Computed values

Crystal & Case & Method & Remark & Log10 of the rate per bond in s⁻¹ (in equilibrium with the gas at 1 bar, 400 °C) & Log10 of the rate per bond in s⁻¹ (in equilibrium with the gas at 1 bar, 900 °C) \\
\hline
non-crystalline La2Si2O7 & reaction Si-O + H2 → Si-H + H-O of one molecule with one Si-O bond, for cleavage of one 1.64 Å bond chosen for its low final-state energy, with attack on Si bound to 4 O and the leaving O bridging 1 Si and 2 La at 96° and 108° to the cleaved bond & transition-state theory on r2SCAN+rVV10 & not checked against measurements; a learned potential made the glass; other bonds change too; the search is unsure in glasses with a metal; the highest of 3 saddles; a higher saddle may lie on the way; no tunnelling or back reaction & -4.6 & 0.1 \\